RPBE-D3//r2SCAN+rVV10 predicts that hexafluorobutadiene adsorbed on α-cristobalite SiO2(101) with 2.4 OSiMe3 and 2.4 OH per nm² (coverage 0.61 per nm², reacted: C5H3F6 (with CH3 from the surface, on Si)) (remark: not checked against measurements; one of several forms of this termination; other products may be lower) has a reactive adsorption energy relative to the gas-phase molecule (negative = exothermic) of -0.92 eV.
RPBE-D3//r2SCAN+rVV10 gives AlCl3 adsorbed on the clean m-HfO2(001) surface (coverage 0.95 per nm², reacted: split into AlCl2 (on Hf and O) and Cl (on Hf), 1 Al-Cl bond opened) (remark: not checked against measurements; counts from the monomer, though the vapour can be largely dimers; the surface is metastable, as it has a lower form; other products may be lower) a reactive adsorption energy relative to the gas-phase molecule (negative = exothermic) of -3.94 eV.
HSE06-D3//r2SCAN+rVV10 gives Co(CO)3(NO) adsorption on OH- and H-covered Si(100)-2×1, one OH and one H per dimer, all OH on the same side of the row (coverage 0.85 per nm², reacted: CoC3HNO4 (with H from the surface, on Si)) (remark: not checked against measurements; other products may be lower) a reactive adsorption energy relative to the gas-phase molecule (negative = exothermic) of -2.18 eV.